Simulation summary

Calculations on Nb₄Pt [#12] with MACE-MPA-0 (machine-learned potential) yield a shear modulus (VRH average) of 62.08 GPa, a Young's modulus (Voigt–Reuss–Hill average) of 169.8 GPa, a VRH Poisson's ratio of 0.368, a polycrystalline longitudinal elastic wave velocity vl of 5.266 km s⁻¹, a shear sound speed (polycrystalline) of 2.408 km s⁻¹ and a θD from the mean sound velocity of 310.7 K.

Calculations on VTa₃Nb₂C₆ [#156] with MACE-MPA-0 (machine-learned potential) yield an elastic tensor component C44 of 225.4 GPa, a VRH Poisson's ratio of 0.258, a polycrystalline longitudinal elastic wave velocity vl of 7.465 km s⁻¹, a shear sound speed (polycrystalline) of 4.263 km s⁻¹ and a θD from the mean sound velocity of 635.5 K.